Relaxed structures from a DFT study of the Al vacancy at the Al core of the 90° Shockley partial in AlAs (F-43m)

They can include metastable forms and reference structures, such as a clean host or a free molecule. Learned potentials proposed many of the starting structures, and made any amorphous part.

The defect in the dipole's cell (Al287As288, charge -2, net moment 1 μB), relaxed in r2SCAN:
575
Lattice="19.6482 -19.728 0.0167 22.0094 19.728 -0.0284 0 0 16.0645" pbc="T T T"
As 20.503 -16.858 0.015
As 15.696 -13.566 0.024
Al 18.021 -12.742 0.019
As 10.995 -10.288 0.03
As 17.983 -10.274 0.015
Al 20.306 -9.456 0.008
As 20.333 -6.99 0.008
Al 29.521 -6.228 0.008
Al 8.637 -6.121 0.019
Al 15.697 -6.14 0.001
As 8.578 -3.659 0.023
As 36.27 -3.743 0.024
Al 3.87 -2.862 0.018
As 38.281 -0.419 -0.01
Al 1.253 0.42 0.001
Al 8.247 0.443 0.015
Al 35.923 0.356 0.013
As 35.497 2.822 0.028
As 7.718 2.883 -0.001
Al 37.818 3.692 0.01
Al 16.629 3.751 0.006
As 30.657 6.097 0.025
As 16.735 6.198 0.008
As 23.626 6.169 -0.005
Al 33.001 6.946 0.015
Al 12.168 7.029 -0.011
Al 19.034 7.009 0.002
Al 25.964 6.98 -0.002
As 26.005 9.448 0
As 12.165 9.461 -0.007
As 19.066 9.464 0.007
Al 14.467 10.257 0.021
Al 21.37 10.29 0
Al 28.337 10.273 0.009
As 21.342 12.75 0.003
As 28.323 12.744 0
Al 16.72 13.541 0.008
Al 23.652 13.574 -0.002
As 23.562 16.035 -0.006
Al 18.891 16.851 0
Al 31.856 -2.999 0.14
Al 30.655 3.607 0.06
As 14.435 12.697 0.053
Al 13.88 0.643 0.195
As 32.252 -0.63 0.489
Al 11.453 0.602 1.649
As 12.27 -3.627 1.91
As 28.762 -0.472 1.916
Al 24.329 0.421 1.918
As 17.017 -16.849 2.034
Al 19.328 -16.026 2.022
As 19.199 -13.563 2.021
As 26.088 -13.522 1.989
Al 14.488 -12.777 2.033
Al 21.51 -12.747 2.01
As 14.479 -10.287 2.02
As 21.459 -10.284 2.013
As 28.345 -10.258 1.999
Al 16.813 -9.45 2.023
Al 23.767 -9.461 2.003
Al 30.66 -9.494 2.01
Al 9.833 -9.423 2.039
As 30.65 -7.068 2.004
As 16.844 -6.974 2.022
As 23.781 -7 2.005
As 9.847 -6.93 2.028
Al 19.182 -6.159 2.015
Al 26.088 -6.183 1.998
Al 12.198 -6.099 1.977
As 5.075 -3.671 2.038
As 19.299 -3.692 2.012
As 26.168 -3.723 1.988
Al 21.642 -2.863 1.995
Al 28.479 -2.931 1.983
Al 35.154 -2.906 2.047
Al 7.403 -2.789 2.046
Al 14.673 -2.836 2.002
As 34.766 -0.505 1.967
As 15.138 -0.406 2.041
As 21.958 -0.408 1.972
Al 4.751 0.424 2.026
Al 17.448 0.421 2.013
Al 39.388 0.421 1.994
As 4.275 2.863 2.001
As 17.732 2.876 2.006
As 24.673 2.871 1.979
As 10.956 2.982 1.957
Al 34.227 3.544 2.039
Al 20.043 3.709 2.003
Al 27.056 3.66 1.983
Al 6.532 3.76 1.952
Al 13.231 3.807 2.01
As 27.138 6.135 1.998
As 34.161 6.057 2.016
As 13.296 6.244 2.013
As 20.167 6.17 2.009
Al 29.491 6.941 2.036
Al 8.729 7.032 1.963
Al 15.601 7.007 2.017
Al 22.482 7 2.005
As 29.517 9.431 2.017
As 15.616 9.451 2.024
As 22.525 9.463 2.009
Al 17.91 10.28 2.015
Al 24.846 10.288 2.008
As 17.873 12.732 2.018
As 24.829 12.754 2.008
Al 20.167 13.565 2.009
Al 27.152 13.591 2.009
As 20.061 16.021 2.005
Al 22.353 16.855 1.993
As 22.085 19.314 1.959
Al 32.938 -6.25 2.095
As 7.142 -0.33 2.088
As 31.773 2.755 2.111
As 32.899 -3.821 2.177
Al 31.048 0.371 2.311
As 11.843 -0.443 3.82
Al 27.659 0.4 3.89
As 20.474 -16.858 4.036
Al 22.772 -16.031 4.024
As 15.702 -13.566 4.037
As 22.649 -13.573 4.023
Al 18.026 -12.743 4.031
Al 24.944 -12.743 4.013
As 10.997 -10.298 4.039
As 17.986 -10.275 4.029
As 24.892 -10.291 4.016
Al 20.308 -9.458 4.023
Al 27.191 -9.48 4.007
Al 13.323 -9.427 4.029
As 20.331 -6.992 4.021
As 27.181 -7.044 4.007
As 13.342 -6.939 4.015
Al 29.499 -6.322 4.006
Al 22.65 -6.168 4.013
Al 15.692 -6.128 4.036
Al 8.693 -6.035 4.038
As 29.486 -3.909 3.972
As 15.788 -3.654 4.049
As 22.754 -3.704 4.007
As 8.724 -3.518 4.04
Al 3.819 -2.876 4.026
Al 18.163 -2.854 4.028
Al 25.075 -2.88 3.993
Al 11.197 -2.816 3.966
As 3.502 -0.421 3.975
As 25.339 -0.422 3.974
As 38.273 -0.411 4.005
Al 1.175 0.416 4
Al 20.851 0.422 4.014
Al 35.895 0.389 3.952
As 28.2 2.826 4.015
As 35.503 2.844 4.035
As 14.328 2.881 3.995
As 21.181 2.874 4.007
As 7.573 3.024 3.999
Al 16.622 3.705 4.021
Al 23.52 3.703 3.995
Al 37.828 3.694 4.013
Al 9.861 3.823 3.983
As 16.722 6.163 4.022
As 23.641 6.169 4.006
As 9.863 6.261 3.973
Al 33.001 6.935 4.024
Al 12.163 7.038 4.014
Al 19.023 6.99 4.017
Al 25.978 6.987 4.005
As 19.054 9.448 4.02
As 12.158 9.471 4.013
As 26.025 9.461 4.011
Al 14.47 10.242 4.035
Al 21.358 10.278 4.017
Al 28.359 10.301 4.019
As 21.324 12.737 4.018
As 28.369 12.789 4.012
Al 16.726 13.543 4.034
Al 23.632 13.56 4.012
As 23.522 16.017 4.006
Al 18.902 16.86 4.016
As 36.288 -3.737 4.056
As 18.494 -0.403 4.066
Al 14.102 0.419 4.094
Al 30.634 3.599 4.109
As 30.65 6.089 4.064
As 14.452 12.674 4.062
Al 31.713 -3.032 4.181
Al 8.073 0.626 4.215
As 31.189 -0.614 4.638
Al 10.354 0.635 5.386
As 28.892 -0.622 5.737
As 10.987 2.957 5.948
As 19.19 -13.566 6.045
As 26.075 -13.525 6.04
Al 21.502 -12.751 6.039
Al 14.527 -12.738 6.049
As 14.498 -10.262 6.039
As 21.452 -10.288 6.035
As 28.341 -10.257 6.017
Al 23.76 -9.467 6.029
Al 30.652 -9.48 6.035
Al 9.835 -9.433 6.046
Al 16.828 -9.441 6.04
As 16.857 -6.972 6.039
As 23.77 -7.009 6.025
As 30.642 -7.049 6.035
As 9.846 -6.94 6.041
Al 19.191 -6.158 6.033
Al 26.079 -6.208 6.018
Al 12.191 -6.09 6.041
As 26.143 -3.756 6.004
As 5.023 -3.716 6.027
As 19.306 -3.694 6.035
Al 28.462 -3.036 5.972
Al 21.645 -2.866 6.022
Al 7.333 -2.828 6.021
As 6.766 -0.427 6.023
As 21.945 -0.411 6.036
As 34.861 -0.439 5.989
Al 4.503 0.405 6.038
Al 24.282 0.434 6
Al 39.389 0.422 6.018
As 4.233 2.866 6.027
As 17.732 2.868 6.032
As 24.652 2.881 6.014
Al 13.267 3.75 6.005
Al 20.046 3.698 6.019
Al 27.023 3.688 6.003
Al 6.496 3.755 6.03
As 34.211 6.144 6.034
As 13.296 6.199 6.007
As 20.166 6.162 6.023
As 27.127 6.154 6.021
Al 8.718 7.031 5.987
Al 15.595 6.997 6.031
Al 22.481 6.988 6.016
As 15.612 9.443 6.043
As 22.518 9.45 6.022
As 29.513 9.441 6.032
Al 17.908 10.269 6.03
Al 24.838 10.267 6.019
As 17.875 12.719 6.037
As 24.808 12.729 6.017
Al 20.165 13.565 6.028
Al 27.127 13.556 6.012
As 20.059 16.021 6.027
Al 22.349 16.856 6.018
As 22.095 19.319 6.009
As 17 -16.85 6.059
Al 19.315 -16.03 6.052
Al 32.946 -6.265 6.081
As 32.904 -3.836 6.132
As 12.251 -3.605 6.053
Al 35.127 -2.898 6.051
Al 14.65 -2.798 6.081
Al 17.341 0.422 6.096
As 31.958 2.832 6.12
Al 34.308 3.672 6.058
Al 29.48 6.958 6.052
As 14.97 -0.351 6.232
Al 32.56 0.428 6.361
As 10.193 -0.438 7.604
Al 10.837 -2.798 7.95
As 25.509 -0.417 7.934
Al 27.917 0.402 7.866
As 24.905 -10.274 8.042
Al 20.307 -9.455 8.045
Al 27.209 -9.461 8.032
As 13.356 -6.954 8.041
As 20.333 -6.989 8.043
As 27.211 -7.014 8.029
Al 8.616 -6.155 8.048
Al 22.654 -6.164 8.035
Al 29.52 -6.229 8.039
As 29.558 -3.785 8.017
As 8.528 -3.7 8.035
As 22.77 -3.698 8.028
Al 3.832 -2.878 8.046
Al 25.096 -2.864 8.009
As 38.289 -0.418 8.03
Al 7.93 0.375 7.993
Al 20.813 0.423 8.044
Al 35.928 0.355 8.048
As 28.239 2.845 7.983
As 7.652 2.854 7.985
As 21.16 2.872 8.039
As 14.389 3.005 8.03
Al 23.501 3.704 8.025
Al 37.819 3.69 8.048
Al 9.885 3.795 7.952
Al 16.666 3.763 8.04
As 9.859 6.234 7.982
As 16.747 6.206 8.038
As 23.624 6.164 8.031
Al 33.002 6.943 8.045
Al 12.163 7.013 8.009
Al 19.042 7.013 8.033
Al 25.961 6.972 8.032
As 12.16 9.448 8.013
As 25.999 9.438 8.033
As 19.065 9.465 8.039
Al 21.368 10.286 8.031
Al 28.33 10.256 8.041
As 21.331 12.743 8.034
As 28.304 12.722 8.026
Al 16.718 13.538 8.04
Al 23.639 13.562 8.028
As 23.533 16.02 8.024
Al 18.889 16.85 8.035
As 20.479 -16.859 8.066
Al 22.778 -16.033 8.064
As 15.697 -13.568 8.062
As 22.658 -13.571 8.051
Al 18.022 -12.743 8.056
Al 24.951 -12.728 8.053
As 10.996 -10.291 8.059
As 17.984 -10.274 8.051
Al 13.325 -9.436 8.052
Al 15.702 -6.139 8.054
As 15.811 -3.675 8.067
As 36.269 -3.745 8.057
Al 18.171 -2.865 8.052
As 3.518 -0.423 8.111
As 18.468 -0.414 8.095
Al 1.18 0.413 8.077
As 35.498 2.82 8.063
Al 30.655 3.605 8.092
As 30.657 6.095 8.057
Al 14.461 10.251 8.05
As 14.432 12.693 8.083
Al 31.858 -2.999 8.171
Al 13.878 0.618 8.302
As 32.258 -0.631 8.519
Al 11.52 0.616 9.345
As 28.766 -0.474 9.945
As 10.975 2.981 9.94
As 26.11 -13.574 10.041
As 28.349 -10.278 10.033
Al 23.767 -9.459 10.049
Al 30.66 -9.501 10.036
As 30.649 -7.073 10.032
As 23.782 -7 10.041
Al 26.09 -6.185 10.033
Al 12.177 -6.042 10.015
As 26.171 -3.725 10.02
As 12.206 -3.539 9.952
Al 21.645 -2.865 10.036
Al 28.482 -2.933 10.015
As 34.768 -0.507 10
As 21.969 -0.412 10.027
Al 24.335 0.42 9.96
As 4.305 2.861 10.045
As 24.674 2.87 10.019
Al 6.596 3.693 10.021
Al 20.024 3.701 10.049
Al 27.056 3.659 10.018
Al 13.226 3.84 9.995
As 27.137 6.133 10.033
As 34.16 6.056 10.049
As 20.158 6.163 10.044
As 13.297 6.27 10.033
Al 8.742 7.007 10.01
Al 15.603 7.017 10.043
Al 22.473 6.993 10.04
As 29.516 9.427 10.05
As 22.517 9.455 10.042
Al 17.911 10.283 10.047
Al 24.837 10.276 10.04
As 24.814 12.741 10.039
Al 20.166 13.564 10.044
Al 27.136 13.568 10.036
As 20.059 16.019 10.042
Al 22.35 16.851 10.035
As 22.069 19.309 10.049
As 17.013 -16.852 10.077
Al 19.324 -16.027 10.074
As 19.197 -13.565 10.062
Al 14.486 -12.779 10.069
Al 21.508 -12.747 10.058
As 14.479 -10.29 10.061
As 21.46 -10.284 10.05
Al 16.813 -9.454 10.06
Al 9.834 -9.429 10.067
As 16.848 -6.981 10.065
As 9.845 -6.939 10.052
Al 32.937 -6.253 10.127
Al 19.184 -6.163 10.054
As 5.04 -3.696 10.057
As 19.304 -3.698 10.061
Al 35.154 -2.908 10.08
Al 7.364 -2.844 10.068
Al 14.634 -2.796 10.054
Al 4.721 0.415 10.095
Al 17.352 0.416 10.127
Al 39.377 0.418 10.052
As 31.773 2.755 10.143
As 17.71 2.867 10.061
Al 34.226 3.544 10.072
Al 29.491 6.938 10.069
As 15.618 9.458 10.054
As 17.872 12.734 10.052
As 32.899 -3.823 10.208
As 7.109 -0.387 10.156
As 15.012 -0.372 10.241
Al 31.052 0.37 10.34
As 11.059 -0.223 11.679
Al 27.67 0.399 11.921
As 24.902 -10.308 12.049
Al 27.2 -9.491 12.041
As 27.185 -7.053 12.039
As 13.329 -6.916 12.038
Al 29.501 -6.327 12.037
Al 22.652 -6.168 12.047
As 29.488 -3.913 12.003
As 22.762 -3.708 12.041
Al 25.082 -2.882 12.026
Al 11.034 -2.687 11.969
As 25.355 -0.425 12.007
Al 35.885 0.389 11.99
As 28.204 2.825 12.048
As 7.758 2.894 12.02
As 14.226 2.931 12.034
As 21.17 2.871 12.048
Al 16.552 3.696 12.048
Al 23.511 3.7 12.031
Al 37.823 3.692 12.05
As 9.894 6.226 12.007
As 23.634 6.165 12.041
Al 19.007 6.984 12.048
Al 25.971 6.981 12.039
Al 12.17 7.053 12.047
As 12.161 9.484 12.043
As 26.016 9.453 12.044
As 28.349 12.769 12.041
Al 23.637 13.561 12.047
As 23.536 16.021 12.043
As 20.502 -16.856 12.076
Al 22.808 -16.038 12.068
As 15.699 -13.569 12.072
As 22.665 -13.579 12.061
Al 24.968 -12.765 12.053
Al 18.022 -12.745 12.067
As 10.994 -10.295 12.073
As 17.986 -10.28 12.063
Al 20.307 -9.461 12.057
Al 13.314 -9.411 12.057
As 20.336 -6.998 12.055
Al 8.672 -6.083 12.062
Al 15.683 -6.122 12.069
As 15.764 -3.653 12.082
As 36.288 -3.737 12.091
As 8.665 -3.596 12.051
Al 3.838 -2.88 12.068
Al 18.143 -2.858 12.064
As 3.563 -0.423 12.076
As 18.48 -0.409 12.12
As 38.259 -0.414 12.053
Al 1.214 0.419 12.067
Al 20.841 0.42 12.057
Al 8.485 0.517 12.053
Al 13.594 0.528 12.123
As 35.497 2.844 12.07
Al 30.635 3.6 12.141
Al 10.021 3.777 12.081
As 30.65 6.09 12.098
As 16.702 6.158 12.053
Al 33 6.937 12.057
As 19.051 9.445 12.053
Al 14.473 10.246 12.068
Al 21.356 10.277 12.05
Al 28.349 10.287 12.052
As 14.453 12.677 12.095
As 21.327 12.737 12.052
Al 16.727 13.545 12.069
Al 18.903 16.859 12.054
Al 31.714 -3.034 12.213
As 31.191 -0.616 12.668
As 28.896 -0.624 13.77
As 28.352 -10.27 14.05
Al 26.082 -6.21 14.048
Al 12.169 -6.042 14.047
As 26.147 -3.758 14.036
As 12.174 -3.549 14.04
Al 28.465 -3.038 14.003
Al 21.648 -2.871 14.05
As 7.176 -0.363 14.009
As 34.852 -0.44 14.024
Al 4.774 0.421 14.033
Al 24.297 0.433 14.027
As 10.996 2.737 14.018
As 4.324 2.862 14.046
As 24.656 2.88 14.043
Al 6.619 3.686 14.041
Al 20.013 3.695 14.047
Al 27.025 3.689 14.034
Al 13.119 3.801 14.037
As 13.297 6.24 14.049
Al 8.757 7.014 14.02
Al 22.473 6.989 14.048
Al 27.149 13.578 14.05
As 22.101 19.318 14.046
As 17.006 -16.849 14.089
Al 19.324 -16.03 14.08
As 19.193 -13.567 14.075
As 26.124 -13.576 14.052
Al 21.506 -12.752 14.066
Al 14.522 -12.735 14.077
As 14.494 -10.259 14.061
As 21.455 -10.29 14.065
Al 23.763 -9.467 14.052
Al 30.658 -9.481 14.071
Al 9.834 -9.429 14.082
Al 16.826 -9.444 14.068
As 16.857 -6.978 14.062
As 23.773 -7.01 14.054
As 30.643 -7.049 14.069
As 9.842 -6.939 14.074
Al 32.947 -6.265 14.115
Al 19.191 -6.164 14.061
As 5.069 -3.684 14.068
As 19.309 -3.704 14.056
Al 35.125 -2.898 14.085
Al 7.401 -2.824 14.057
Al 14.572 -2.797 14.086
As 21.968 -0.419 14.054
As 14.77 -0.325 14.148
Al 17.228 0.433 14.077
Al 39.393 0.425 14.053
As 17.682 2.869 14.054
Al 34.304 3.674 14.091
As 34.208 6.146 14.068
As 20.153 6.16 14.054
As 27.128 6.155 14.053
Al 15.594 7.007 14.064
Al 29.48 6.96 14.086
As 29.512 9.442 14.066
As 15.617 9.452 14.077
As 22.52 9.454 14.055
Al 17.912 10.275 14.063
Al 24.842 10.278 14.053
As 17.881 12.725 14.07
As 24.825 12.745 14.052
Al 20.171 13.568 14.062
As 20.07 16.025 14.061
Al 22.363 16.858 14.054
As 32.902 -3.837 14.166
As 31.955 2.833 14.153
Al 32.554 0.428 14.395
As 10.584 -0.347 15.715
Al 27.921 0.402 15.898
Al 9.973 3.791 15.918
Al 24.961 -12.73 16.041
As 13.352 -6.952 16.037
As 15.803 -3.674 16.049
Al 25.098 -2.865 16.038
As 18.469 -0.414 16.031
As 25.513 -0.418 15.965
Al 20.815 0.424 16.034
As 28.24 2.845 16.014
As 14.32 3.033 16.047
Al 23.501 3.708 16.048
As 9.878 6.235 16.037
Al 22.804 -16.039 16.065
As 22.669 -13.575 16.067
As 24.909 -10.276 16.056
Al 27.211 -9.46 16.054
Al 13.324 -9.432 16.07
As 27.212 -7.012 16.059
Al 22.654 -6.165 16.063
As 29.557 -3.785 16.051
As 22.772 -3.7 16.057
Al 18.165 -2.866 16.059
Al 10.895 -2.739 16.057
As 3.632 -0.401 16.059
As 21.159 2.874 16.053
